DFT results

trigonal In5GaN4As2 [P31m, #157]
functional: r²SCAN
remark: without LO-TO splitting
top zone-centre optical mode: 584 cm⁻¹

monoclinic MoZr4N5 [C2/m, #12], in the HfZr4N5 lattice
functional: SCAN
mean density of states in a window of roughly ±0.2 eV centred on E_F: 0.429 states/eV per atom